DFT results

reaction H2* → 2 H* on Si-terminated CoSi2(111) precovered with 16.1 Si per nm², in-plane cell area 1.12 nm²; r²SCAN+rVV10//rev-vdW-DF2 (remark: not checked against measurements); reaction energy (each species adsorbed separately): -1.01 eV
amorphous TiO₂ with 4.1×10¹⁴ OH/cm², reaction [C4H9S]* + Ti(NMe2)4 → NMe2* + [C4H9S]Ti(NMe2)3 (Ti(NMe2)4 = tetrakis(dimethylamido)titanium) at a full inhibitor layer of butanethiol (bound by BuSH + OH* → C4H9S* + H2O; 2.7 per nm²), less one molecule per cell,, 1.46 nm² surface unit cell, gas-phase pressure of 10 Pa; transition-state theory on HSE06-D3(BJ)//r²SCAN+rVV10 (remark: not checked against measurements; no saddle was found; one patch of a glass that a learned potential made; the adsorbed product is only the whole precursor, with a bridging ligand; the products lie above the transition state; with estimated vibrations); log10 of the net rate per site in s⁻¹, ignoring competing reactions (150 °C): -1.0; log10 of the net rate per site in s⁻¹, ignoring competing reactions (250 °C): 1.7; log10 of the net rate per site in s⁻¹, ignoring competing reactions (350 °C): 2.0
ZrO₂ (polar orthorhombic, No. 29) doped with Y and V on 9.38% and 9.38% of the cation sites respectively, zero external stress, one Zr₂₆Y₃V₃O₆₄ SQS supercell, one domain, index 1 for the long axis and 3 for the polar axis, pointing along P relative to fluorite; DFT (r2SCAN) (remark: not checked against measurements; the polar phase is strongly distorted); piezoelectric constant e31: -2.70 C/m²; piezoelectric constant e32: -2.47 C/m²; piezoelectric constant e15: -0.80 C/m²; piezoelectric constant e24: 0.83 C/m²
amorphous InGaZnO₄ cooled from the melt at 270 K/ps, Ga atom (bonded to 4 O and 1 H; to 4 O without the defect; 2.03 Å from the defect) at interstitial H (charge -1; as H on metal; nearest metals Ga at 1.6 Å, Ga at 2.0 Å, In at 2.6 Å, Zn at 3.5 Å and Zn at 3.5 Å); LAK on r²SCAN geometries (remark: such values missed their lab check; a learned potential made the glass; usually not the lowest form at this charge); quadrupole coupling C_Q of ⁷¹Ga: -34.1 MHz
(0001)-oriented α-Al₂O₃ with a hydroxylated surface (15.3 bridging OH sites/nm²), band of the O-H stretch of OH bonded to two Al (the higher in wavenumber of 2 such; 2 modes per cell) at the reacting site before the step O-H* + Hf(OMe)4 → O-Hf(OMe)3* + MeOH, in-plane cell area of 1.4 nm²; DFT (PBEsol) (remark: not checked against measurements); infrared intensity (per cell, field normal to the surface): 24 km/mol
SiO₂(101) surface (α-cristobalite) bearing 4.9 OH/nm² as single silanols, reaction O-H* + SiH(NMe2)3 → O-Si(NMe2)3* + H2 (first ligand exchange), A = 1.63 nm² per surface cell; ωB97M-V//r²SCAN+rVV10 with a CCSD(T) cluster correction (remark: not checked against measurements); adsorption energy before reaction (negative if bound): -0.99 eV; reaction energy (from the separated reactants to the separated products): -1.91 eV; reaction energy (from the separated reactants to the adsorbed products, before desorption): -1.97 eV; desorption energy of the gaseous product: 0.06 eV
N-N bond scission in adsorbed N₂ to give 2 N* on Ni(111); RPBE//rev-vdW-DF2; activation barrier from the adsorbed reactant: 2.41 eV; energy of the transition state relative to the gas-phase reactant: 2.32 eV
gas-phase dissociative ionization e⁻ + Mo(EtCp)(CO) → Mo(EtCp) + CO⁺ + 2 e⁻; B2GP-PLYP-D3(BJ)//ωB97X-D3(BJ) (remark: not checked against measurements; spin-contaminated); thermochemical threshold energy at 0 K: 16.66 eV
Σ83 (735)[11-2] symmetric tilt grain boundary in diamond-cubic C; DFT (r2SCAN) (remark: not checked against measurements); work of separation to the crystal's plain, relaxed faces: 7.20 J/m²; work of cleaving the perfect crystal on the boundary's planes: 11.72 J/m²
beta-Si₃N₄, Y substituting for Si, spin magnetic moments of 1 and 0 μB in charge states -2 and -3, respectively, metastable in charge state -2; DFT (r2SCAN) (remark: one charge is never the lowest (negative U); this method missed its lab check); transition level above valence band (-2/-3): 4.43 eV; transition level below conduction band (-2/-3): 0.56 eV
free-standing HfO₂ slab (parent phase: tetragonal P42/nmc, orientation: (101), cation layers: 2), 4 O removed from each face of the 45 Å² slab cell with 2 F added for each one, indexed using cell edges of 3.6, 3.6 and 5.2 Å; r²SCAN+rVV10 (remark: not checked against measurements; the film left that phase as it relaxed, and what it became depends on the search; the phase may yet survive in DFT); excess stress per face along the cell's 7.13 Å edge (positive if tensile): 0.39 N/m; excess stress per face perpendicular to the cell's 7.13 Å edge (positive if tensile): 1.65 N/m; magnitude of the shear excess stress per face along the cell's 7.13 Å edge: 1.30 N/m
amorphous HfF4, reaction Hf* + F* + Al(CH3)3(g) → Hf(CH3)* + AlF(CH3)2(g) at a top Hf atom (originally bonded to 6 F), 1.39 nm² cell; RPBE//r²SCAN+rVV10 (remark: not checked against measurements; one site of one small amorphous model); reaction energy of the ligand's uptake: 0.34 eV
amorphous In-Ga-Zn oxide (In:Ga:Zn = 1:1:4), O atom (of those within 4 Å) whose 1s level changes most at an O vacancy (charge +2); LAK with a full core hole on r²SCAN geometries (remark: such values missed their lab check; a learned potential made the glass; some sites include a lasting rearrangement of the glass); shift of the centroid of the O K-edge absorption (relative to the same atom without the defect, mean over 16 sites): -0.18 eV; shift of the centroid of the O K-edge absorption (relative to the same atom without the defect, lowest of 16 sites): -0.83 eV; shift of the centroid of the O K-edge absorption (relative to the same atom without the defect, highest of 16 sites): 0.18 eV; scatter (1σ) of the shift of the centroid of the O K-edge absorption (over 16 sites): 0.27 eV; shift of the centroid of the O K-edge absorption (relative to the same atom without the defect, mean over the 4 sites where it's bonded to 1 In, 1 Ga and 1 Zn): -0.04 eV; shift of the centroid of the O K-edge absorption (relative to the same atom without the defect, mean over the 3 sites where it's bonded to 4 Zn): -0.13 eV
splitting of a free PClBr₂ molecule into neutral PBr₂ and Cl fragments; B2GP-PLYP-D3(BJ)//ωB97X-D3(BJ) (remark: not checked against measurements); bond dissociation energy at 0 K: 3.13 eV
bond scission of adsorbed CH₃CHC that gives CH₂CHC* and H* on rhodium (211); rev-vdW-DF2 (remark: this method missed its lab check); activation barrier from the adsorbed reactant: 0.21 eV
monoclinic Al₇BN₈ (Cm), Mo substituting for Al, ordered compound, not a random alloy, Wyckoff site 4b, 4 × N at d_avg = 1.90 Å; r²SCAN with HSE06 band edges (remark: such peaks were too low in GaN); emission peak if radiative (electron capture at charge +2): 2.08 eV
an isolated pair of neutral Ne and Rb atoms, lowest electronic state found, relative to the separate atoms; scalar-relativistic PBE0 (remark: not checked against measurements); interaction energy (1.1 Å apart): 46.30 eV; interaction energy (1.2 Å apart): 32.70 eV; interaction energy (1.3 Å apart): 23.26 eV; interaction energy (1.4 Å apart): 16.44 eV; interaction energy (1.5 Å apart): 11.51 eV; interaction energy (1.6 Å apart): 7.978 eV
ZrO₂(1̄11) (monoclinic, hydroxylated, bridging OH at 4.5 nm⁻²), Hf atom (in C7H12HfNO; bonded to O, N and 5 C, and to 2 O of the surface) of the adsorbed product of the step O-Hf(C5H5)(NMe2)2* + H2O → O-Hf(C5H5)(NMe2)(OH)* + HNMe2 (earlier: HfCp(NMe2)3 binds at O-H and loses NMe2 as HNMe2), θ = 0.75 nm⁻²; r²SCAN ΔSCF on r²SCAN+rVV10 geometries (remark: not checked against measurements; the product may have lower forms; less sure for a transition metal in a compound); core-level Hf 4f7/2 binding-energy shift (relative to Hf bonded to 3 N and 5 C in gaseous HfCp(NMe2)3): 0.36 eV; initial-state part of the Hf 4f7/2 shift (relative to Hf bonded to 3 N and 5 C in gaseous HfCp(NMe2)3): 1.18 eV; final-state (screening) part of the Hf 4f7/2 shift (relative to Hf bonded to 3 N and 5 C in gaseous HfCp(NMe2)3): -0.82 eV
gas-phase dissociation TiCl2(NMe2)2⁺ → TiCl(NMe2)2 + Cl⁺; ωB97M-V//ωB97X-D3(BJ) (remark: not checked against measurements); dissociation energy at 0 K: 9.45 eV
hexagonal LaCu₂ (P6/mmm); RPBE (remark: not checked against measurements); electron-phonon coupling constant λ: 0.399; transport electron-phonon coupling constant λ_tr (along a): 0.389; transport electron-phonon coupling constant λ_tr (along c): 0.396; logarithmic average phonon energy ω_log: 9.15 meV
0.25 ML O(hcp)/Ru(0001)-(2×2), C atom (bonded to H, 2 C and Ru; one of 5 alike) of intact adsorbed (2,4-dimethylpentadienyl)(ethylcyclopentadienyl)ruthenium, θ = 0.99 nm⁻²; r²SCAN ΔSCF on r²SCAN+rVV10 geometries (remark: not checked against measurements); core-level C 1s binding-energy shift (relative to C bonded to H, 2 C and Ru in gaseous Ru(EtCp)(dmpd), 1.43, 1.43 and 2.18 Å from its heavy neighbours, after adding the adsorbate-free surface's work function): 0.33 eV; initial-state part of the C 1s shift (relative to C bonded to H, 2 C and Ru in gaseous Ru(EtCp)(dmpd), 1.43, 1.43 and 2.18 Å from its heavy neighbours, after adding the adsorbate-free surface's work function): 1.86 eV; final-state (screening) part of the C 1s shift (relative to C bonded to H, 2 C and Ru in gaseous Ru(EtCp)(dmpd), 1.43, 1.43 and 2.18 Å from its heavy neighbours, after adding the adsorbate-free surface's work function): -1.53 eV
Si(111), with one H on each top Si atom, etch step (*Si)GeHF2 → *SiH + GeF2(g) (GeF2 leaving), 1.15 nm² cell; r²SCAN+rVV10 (remark: not checked against measurements); reaction energy (to the adsorbed products, before desorption): 0.43 eV
cubic zinc-blende AlN with 33.3% of the cations substituted by Mg and 16.7% by Ta, fully relaxed, single Al₂₄Mg₁₆Ta₈N₄₈ SQS; DFT (LDA) (remark: the same calculation in HSE06 missed its lab check); computed band gap (counting any defect levels): 0.6 eV
AlH(N(CH₃)₂)* decomposition to AlH* and N(CH₃)₂* over Mo(110); RPBE//rev-vdW-DF2 (remark: this method puts whole depositions too far uphill; a bond is so stretched that an adsorbate may be little more than its pieces); reaction energy (each species adsorbed separately): 0.08 eV
polar orthorhombic (Pca21) Hf0.5Zr0.5O2 with Ce on 6.25% of the cation sites, (001) film at -1% biaxial strain, one quasi-random Hf15Zr15Ce2O64 cell; DFT (PBEsol) (remark: not checked against measurements); mean static permittivity (at fixed strain): 24.6; static permittivity normal to the film (at fixed strain): 26.0; mean optical permittivity: 5.50; static permittivity along the long axis a (at fixed strain): 21.5; static permittivity along b (at fixed strain): 26.3; static permittivity along the polar axis c (at fixed strain): 26.0
the aqueous cleavage of the Si-N bond of Si(NH2)3-NH2 (a cluster model of silicon nitride) by H2O2 (keeping its O-O bond), 3 further explicit waters, etchant at 1 mol/L, associative path; PBE0-D3(BJ)/SMD//B3LYP-D4 (remark: this method missed its lab check; ωB97M-V's Si-N barriers are far below those from measured etch rates); Gibbs energy barrier at 25 °C (largest rise from the reactants or any minimum reached first): 50.6 kJ/mol; log10 of the Eyring rate per bond in s⁻¹ (25 °C, 1 mol/L of etchant): 3.9
Ge(100)-(2×1), with one H on each dimer atom, ordered monolayer of the alkyne C10H18 (Ge-H* + R-C≡CH → Ge-CH=CHR*, R = octyl), 3.13 molecules per nm², 1 per cell; rev-vdW-DF2 (remark: this kind of calculation missed its lab check; such tilts were far too large); tilt of the tails from the surface normal: 59 degrees
gaseous TiMe, name: methyltitanium; ωB97M-V without VV10//ωB97X-D3(BJ); dipole moment: 2.13 D
substitutional Ru on the Pd site in a freestanding pentagonal PdSe₂ monolayer; dielectric-dependent range-separated hybrid r²SCAN (remark: such values missed their lab check); transition level above valence band (+1/0): 0.21 eV; transition level below conduction band (+1/0): 2.59 eV; transition level relative to the vacuum level (+1/0): -6.09 eV; transition level above valence band (0/-1): 1.88 eV; transition level below conduction band (0/-1): 0.92 eV; transition level relative to the vacuum level (0/-1): -4.42 eV
ferroelectric orthorhombic (Pca2_1) ZrO₂ with 1.56% uncompensated oxygen vacancies (per O site), (111) film, ε_biaxial = +2%, Zr₃₂O₆₃ per cell; DFT (r2SCAN) (remark: not checked against measurements); lattice constant a: 5.330 Å; lattice constant b: 5.116 Å; lattice constant c: 5.122 Å
transition state for the gas-phase protolysis reaction Ir(CH₂CHCH₂)(CO)₃ + N₂H₄ → Ir(NH₂NH)(CO)₃ + CH₃CHCH₂, on the S = 0 spin surface; ωB97X-D3(BJ); Ir-C distance (breaking bond): 2.33 Å; Ir-C Mayer bond order (breaking bond): 0.61; H-N distance (breaking bond): 1.35 Å; H-N Mayer bond order (breaking bond): 0.38; Ir-N distance (forming bond): 2.07 Å; Ir-N Mayer bond order (forming bond): 0.60
the aqueous cleavage of the Ti-N bond of TiF3-NH2 (a cluster model of the oxidised surface of a nitride of Ti) by HF with H3O⁺, 3 further explicit waters, etchant at 1 mol/L, its parts already together, a path on which the metal first binds the new group; PBE0-D3(BJ)/SMD//B3LYP-D4 (remark: this method missed its lab check; includes the metal's uptake of water; the metal may hold too few waters); Gibbs energy of the reactant complex relative to the separated reactants (25 °C): -85.6 kJ/mol; Gibbs energy of the first transition state relative to the separated reactants (Ti-F forms and H transfer, 25 °C): -50.4 kJ/mol; Gibbs energy of the intermediate relative to the separated reactants (with the bond whole and a new group other than water on the metal, 25 °C): -111.0 kJ/mol; Gibbs energy of the second transition state relative to the separated reactants (Ti-N breaks and H transfer, 25 °C): -48.6 kJ/mol; Gibbs energy of the product complex relative to the separated reactants (25 °C): -156.1 kJ/mol